{"compound": "GeSi5C6", "space_group": "P3m1", "method": "GFN1-xTB (tight binding)", "atomic volume [A^3/atom]": 11.4}